Task: estimate the RPBE//r2SCAN+rVV10 result for the reaction Sr* + 2 F* + TMEDA(g) → Sr vacancy + SrF2(TMEDA)(g) (TMEDA = tetramethylethylenediamine) at a top Sr atom (originally bonded to 7 F) on (111) SrF$_2$ surface (cell area 1.29 nm²) (remark: not checked against measurements).
Answer: overall reaction energy per atom removed 4.11 eV

Q: What does rev-vdW-DF2 give for an ordered monolayer of the phosphonic acid C6H7O3P (R-PO(OH)2 → RPO3H* + H*, R = phenyl, H* on a surface anion) on bare monoclinic ZrO2(001) (2.48 molecules per nm², 2 per cell) (remark: this kind of calculation missed its lab check; such changes were mostly too negative; the surface may rebuild to a lower form; protons moved, so the layer isn't quite the equation's product; includes a rearrangement of the surface)?
A: The change in work function on coating (the step in the vacuum level, with no band bending) is -2.00 eV.

Q: What does LAK on r2SCAN geometries give for an O atom (bonded to 1 In and 3 Zn; 2.94 Å from the defect) at an O vacancy holding one H (charge -1; as H on metal; the missing O was bonded to 3 In; nearest metals In at 2.1 Å, In at 2.2 Å, In at 2.3 Å, Zn at 3.1 Å and Zn at 3.2 Å) in amorphous InZnO_x (In/Zn = 1/1) (remark: such values missed their lab check; a learned potential made the glass; it may ionize in a larger cell; metals trap two of the electrons, and in HSE06 such forms are almost never as stable as charge +1; the sign means little, as η is near 1)?
A: The quadrupole coupling C_Q of ¹⁷O is 1.53 MHz.

Q: What does DD-RSH-CAM give for Si on Mg's site in MgZn3Se4 (P-43m) (an ordered alloy)?
A: The highest stable charge is 2 e and the lowest stable charge is 0.00 e.